La$_4$Ni$_3$Au intermetallic (Pmm2, orthorhombic)
functional: r²SCAN
electric field gradient (EFG) V$_{zz}$ at gold nuclei: 24.1 ×10²¹ V/m²
(V$_{xx}$ − V$_{yy}$)/V$_{zz}$ at the Au site: 0.37
modulus of the gold nuclear quadrupole coupling e²Qq/h: 318 MHz
highest zero-field quadrupole resonance frequency of the Au nuclei: 163 MHz

sodium osmium oxide Na$_2$OsO$_4$ (P$\bar{6}$2m, hexagonal)
functional: r²SCAN
electric field gradient (EFG) V$_{zz}$ at osmium nuclei: 12.2 ×10²¹ V/m²
(V$_{xx}$ − V$_{yy}$)/V$_{zz}$ at the Os site: 0.07
modulus of the osmium nuclear quadrupole coupling e²Qq/h: 254 MHz
highest zero-field quadrupole resonance frequency of the Os nuclei: 127 MHz

gold niobium selenide AuNb$_2$Se$_4$ (P3m1, trigonal)
functional: r2SCAN+rVV10
electric field gradient (EFG) V$_{zz}$ at gold nuclei: -17.8 ×10²¹ V/m²
(V$_{xx}$ − V$_{yy}$)/V$_{zz}$ at the Au site: 0.00
modulus of the gold nuclear quadrupole coupling e²Qq/h: 235 MHz
highest zero-field quadrupole resonance frequency of the Au nuclei: 118 MHz

SrScPt2Zn2 (P-3m1)
functional: r²SCAN
electric field gradient (EFG) V$_{zz}$ at platinum nuclei: 13.5 ×10²¹ V/m²
(V$_{xx}$ − V$_{yy}$)/V$_{zz}$ at the Pt site: 0.00

strontium gold gallium germanide Sr$_2$AuGa$_4$Ge$_3$ (P$\bar{4}$m2, tetragonal)
functional: r²SCAN
electric field gradient (EFG) V$_{zz}$ at gold nuclei: -15.4 ×10²¹ V/m²
(V$_{xx}$ − V$_{yy}$)/V$_{zz}$ at the Au site: 0.00

Eu$_2$Au$_6$Al$_3$ intermetallic (R$\bar{3}$c, rhombohedral)
functional: r²SCAN
electric field gradient (EFG) V$_{zz}$ at gold nuclei: 19.8 ×10²¹ V/m²
(V$_{xx}$ − V$_{yy}$)/V$_{zz}$ at the Au site: 0.66

PtCuZn$_4$ intermetallic (C2/m, monoclinic)
functional: r²SCAN
electric field gradient (EFG) V$_{zz}$ at platinum nuclei: 9.42 ×10²¹ V/m²
(V$_{xx}$ − V$_{yy}$)/V$_{zz}$ at the Pt site: 0.58

Sc$_3$Ir$_2$Ga$_4$ intermetallic (C2/m, monoclinic)
functional: r²SCAN
electric field gradient (EFG) V$_{zz}$ at iridium nuclei: 28.1 ×10²¹ V/m²
(V$_{xx}$ − V$_{yy}$)/V$_{zz}$ at the Ir site: 0.26
modulus of the iridium nuclear quadrupole coupling e²Qq/h: 554 MHz
highest zero-field quadrupole resonance frequency of the Ir nuclei: 280 MHz

Sr2Ca6PtAg (Fm-3m)
functional: r²SCAN
electric field gradient (EFG) V$_{zz}$ at strontium nuclei: 0.00 ×10²¹ V/m²
electric field gradient (EFG) V$_{zz}$ at calcium nuclei: -3.97 ×10²¹ V/m²
(V$_{xx}$ − V$_{yy}$)/V$_{zz}$ at the Ca site: 0.00
modulus of the calcium nuclear quadrupole coupling e²Qq/h: 3.92 MHz
highest zero-field quadrupole resonance frequency of the Ca nuclei: 0.840 MHz
electric field gradient (EFG) V$_{zz}$ at platinum nuclei: 0.00 ×10²¹ V/m²

BaMgAuSn$_2$ intermetallic (I$\bar{4}$m2, tetragonal)
functional: r²SCAN
electric field gradient (EFG) V$_{zz}$ at gold nuclei: -4.81 ×10²¹ V/m²
(V$_{xx}$ − V$_{yy}$)/V$_{zz}$ at the Au site: 0.00
modulus of the gold nuclear quadrupole coupling e²Qq/h: 63.6 MHz
highest zero-field quadrupole resonance frequency of the Au nuclei: 31.8 MHz

Cu$_4$Au intermetallic (C2/m, monoclinic)
functional: r²SCAN
electric field gradient (EFG) V$_{zz}$ at gold nuclei: -9.06 ×10²¹ V/m²
(V$_{xx}$ − V$_{yy}$)/V$_{zz}$ at the Au site: 0.25
modulus of the gold nuclear quadrupole coupling e²Qq/h: 120 MHz
highest zero-field quadrupole resonance frequency of the Au nuclei: 60.6 MHz

rhodium gold boride Rh$_8$AuB$_5$ (C2/m, monoclinic)
functional: r²SCAN
electric field gradient (EFG) V$_{zz}$ at gold nuclei: -3.62 ×10²¹ V/m²
(V$_{xx}$ − V$_{yy}$)/V$_{zz}$ at the Au site: 0.19
modulus of the gold nuclear quadrupole coupling e²Qq/h: 47.8 MHz
highest zero-field quadrupole resonance frequency of the Au nuclei: 24.1 MHz

Bi₂IrZr₆ (P-62m)
functional: r²SCAN
electric field gradient (EFG) V$_{zz}$ at iridium nuclei: 42.1 ×10²¹ V/m²
(V$_{xx}$ − V$_{yy}$)/V$_{zz}$ at the Ir site: 0.00
modulus of the iridium nuclear quadrupole coupling e²Qq/h: 830 MHz
highest zero-field quadrupole resonance frequency of the Ir nuclei: 415 MHz
electric field gradient (EFG) V$_{zz}$ at bismuth nuclei: 1.83 ×10²¹ V/m²

magnesium iridium silicide MgIr$_4$Si$_6$ (I$\bar{4}$2m, tetragonal)
functional: r²SCAN
electric field gradient (EFG) V$_{zz}$ at iridium nuclei: -5.08 ×10²¹ V/m²
(V$_{xx}$ − V$_{yy}$)/V$_{zz}$ at the Ir site: 0.70

SrIrZn$_3$ intermetallic (P4/nmm, tetragonal)
functional: r²SCAN
electric field gradient (EFG) V$_{zz}$ at iridium nuclei: -11.4 ×10²¹ V/m²
(V$_{xx}$ − V$_{yy}$)/V$_{zz}$ at the Ir site: 0.00

Rh$_{12}$IrPt$_3$ intermetallic (P4/mmm, tetragonal)
functional: r²SCAN
electric field gradient (EFG) V$_{zz}$ at iridium nuclei: -1.97 ×10²¹ V/m²
(V$_{xx}$ − V$_{yy}$)/V$_{zz}$ at the Ir site: 0.00
modulus of the iridium nuclear quadrupole coupling e²Qq/h: 38.8 MHz
highest zero-field quadrupole resonance frequency of the Ir nuclei: 19.4 MHz

NiPd5Se (P4/mmm)
functional: r²SCAN
electric field gradient (EFG) V$_{zz}$ at nickel nuclei: 4.27 ×10²¹ V/m²
(V$_{xx}$ − V$_{yy}$)/V$_{zz}$ at the Ni site: 0.43
modulus of the nickel nuclear quadrupole coupling e²Qq/h: 16.7 MHz
highest zero-field quadrupole resonance frequency of the Ni nuclei: 8.61 MHz
electric field gradient (EFG) V$_{zz}$ at selenium nuclei: -0.84 ×10²¹ V/m²
(V$_{xx}$ − V$_{yy}$)/V$_{zz}$ at the Se site: 0.19

Ca3AuGa3Ge2 (P-62m)
functional: r²SCAN
electric field gradient (EFG) V$_{zz}$ at gold nuclei: -2.50 ×10²¹ V/m²
(V$_{xx}$ − V$_{yy}$)/V$_{zz}$ at the Au site: 0.00

Fe$_6$RhPt intermetallic (P4/mmm, tetragonal)
functional: r²SCAN
electric field gradient (EFG) V$_{zz}$ at platinum nuclei: 5.37 ×10²¹ V/m²
(V$_{xx}$ − V$_{yy}$)/V$_{zz}$ at the Pt site: 0.00

KAu(NO3)4 (P21/c)
functional: r²SCAN
electric field gradient (EFG) V$_{zz}$ at gold nuclei: 5.66 ×10²¹ V/m²
(V$_{xx}$ − V$_{yy}$)/V$_{zz}$ at the Au site: 0.22

copper gold germanide Cu$_2$AuGe$_4$ (C2/m, monoclinic)
functional: r²SCAN
electric field gradient (EFG) V$_{zz}$ at gold nuclei: -13.7 ×10²¹ V/m²
(V$_{xx}$ − V$_{yy}$)/V$_{zz}$ at the Au site: 0.06
modulus of the gold nuclear quadrupole coupling e²Qq/h: 182 MHz
highest zero-field quadrupole resonance frequency of the Au nuclei: 90.9 MHz

Pd$_9$Au$_2$Zn intermetallic (P4/mmm, tetragonal)
functional: r²SCAN
electric field gradient (EFG) V$_{zz}$ at gold nuclei: 0.57 ×10²¹ V/m²
(V$_{xx}$ − V$_{yy}$)/V$_{zz}$ at the Au site: 0.00
modulus of the gold nuclear quadrupole coupling e²Qq/h: 7.49 MHz
highest zero-field quadrupole resonance frequency of the Au nuclei: 3.74 MHz

V$_5$Ru$_4$Ir intermetallic (P4/mmm, tetragonal)
functional: r²SCAN
electric field gradient (EFG) V$_{zz}$ at iridium nuclei: 5.58 ×10²¹ V/m²
(V$_{xx}$ − V$_{yy}$)/V$_{zz}$ at the Ir site: 0.00
modulus of the iridium nuclear quadrupole coupling e²Qq/h: 110 MHz
highest zero-field quadrupole resonance frequency of the Ir nuclei: 55.1 MHz

Pb$_4$Bi$_2$Te$_2$Se$_5$ (R$\bar{3}$m, rhombohedral)
functional: r2SCAN+rVV10
electric field gradient (EFG) V$_{zz}$ at bismuth nuclei: 0.006 ×10²¹ V/m²
modulus of the bismuth nuclear quadrupole coupling e²Qq/h: 0.063 MHz
highest zero-field quadrupole resonance frequency of the Bi nuclei: 0.011 MHz